Computed values

Within DFT (PBEsol), Hg4Se6Si in Cc is found to have a unit-cell edge length a of 12.84 Å, a lattice constant b of 7.432 Å and a unit cell dimension c of 12.77 Å.
Within r2SCAN meta-GGA, FePdZr2 in P4/mmm is found to have a unit-cell edge length a of 3.275 Å, a unit cell dimension c of 6.553 Å, a volumetric mass density of 8.144 g/cm3, an average distance from each atom to its closest neighbor of 2.810 Å and a minimum atomic pair distance r_min of 2.783 Å.
Within r2SCAN meta-GGA, Cd substituting for Ga (site 4 of 6) in Ga3P2As in P3m1 (1 in 18) is found to have a unit-cell edge length a of 3.898 Å, a unit cell dimension c of 19.41 Å, an average distance from the dopant site to its 4 nearest neighbors of 2.536 Å and an atomic volume change ΔΩ/Ω_0 of 1.113 %.
Within r2SCAN meta-GGA, N substituting for O (next to 1 Mo) in MoO3 in Pnna (1 in 24) is found to have a unit-cell edge length a of 5.575 Å, a lattice constant b of 7.212 Å, a unit cell dimension c of 5.434 Å, a mean shortest interatomic distance from the doping site of 1.801 Å and an atomic volume change ΔΩ/Ω_0 of -0.515 %.
Zn on the Al site in AlSc2 in P63/mmc (site fraction 1/12) was studied in r2SCAN meta-GGA, where its unit-cell edge length a equals 4.883 Å, its unit cell dimension c equals 6.175 Å, its average distance from the dopant site to its 11 nearest neighbors equals 3.081 Å and its atomic volume change ΔΩ/Ω_0 equals -0.232 %.
Within r2SCAN meta-GGA, Fe2Pt5Rh2 in Fmmm is found to have a unit-cell edge length a of 3.906 Å, a lattice constant b of 11.37 Å, a unit cell dimension c of 11.72 Å, a volumetric mass density of 16.50 g/cm3, an average distance from each atom to its closest neighbor of 2.662 Å and a minimum atomic pair distance r_min of 2.656 Å.
Cd on the Ir site in Al3Ir in P63/mmc (12.5% Cd substitution) was studied in r2SCAN meta-GGA, where its unit-cell edge length a equals 4.305 Å, its unit cell dimension c equals 7.777 Å, its average distance from the dopant site to its 11 nearest neighbors equals 2.757 Å and its atomic volume change ΔΩ/Ω_0 equals 2.062 %.
Within r2SCAN meta-GGA, F on the O site in rutile-type zirconia (12.5% F substitution) is found to have a unit-cell edge length a of 4.950 Å, a unit cell dimension c of 3.246 Å, an average distance from the dopant site to its 3 nearest neighbors of 2.322 Å and an atomic volume change ΔΩ/Ω_0 of 2.787 %.
In on the Ga site in Au2BaGaGe in I-4m2 (11.1% In substitution) was studied in r2SCAN meta-GGA, where its unit-cell edge length a equals 4.639 Å, its unit cell dimension c equals 10.86 Å, its average distance from the dopant site to its 4 nearest neighbors equals 2.759 Å and its atomic volume change ΔΩ/Ω_0 equals 0.846 %.
S on the O site (4-fold site) in La2MoO6 in I41/acd (site fraction 1/24) was studied in r2SCAN meta-GGA, where its unit-cell edge length a equals 5.907 Å, its unit cell dimension c equals 32.22 Å, its average distance from the dopant site to its 4 nearest neighbors equals 2.636 Å and its atomic volume change ΔΩ/Ω_0 equals 4.031 %.
Pb on the In site (site 2 of 2) in AlIn3N4 in Pmm2 (site fraction 1/12) was studied in r2SCAN meta-GGA, where its unit-cell edge length a equals 3.409 Å, its lattice constant b equals 6.924 Å, its unit cell dimension c equals 4.852 Å, its average distance from the dopant site to its 4 nearest neighbors equals 2.245 Å and its atomic volume change ΔΩ/Ω_0 equals 1.342 %.
Within r2SCAN meta-GGA, AgMgPtZr in F-43m is found to have a unit-cell edge length a of 6.601 Å.
Within r2SCAN meta-GGA, RuCo2Ni2Si10 in I4/mmm is found to have a unit-cell edge length a of 3.786 Å and a unit cell dimension c of 27.42 Å.
Within r2SCAN meta-GGA, AlCuIn4O8 in F-43m is found to have a unit-cell edge length a of 8.867 Å.
Ca3Gd4O9 in R3 was studied in DFT (PBEsol), where its unit-cell edge length a equals 5.802 Å and its unit cell dimension c equals 25.26 Å.
Within DFT (PBEsol), IrSnU in P-62m is found to have a unit-cell edge length a of 7.259 Å, a unit cell dimension c of 4.024 Å, a volumetric mass density of 14.89 g/cm3, an average distance from each atom to its closest neighbor of 2.814 Å and a minimum atomic pair distance r_min of 2.726 Å. As measured, IrSnU (P-62m) has a = 7.375, c = 4.01 Å (Fe2P type, X-ray diffraction).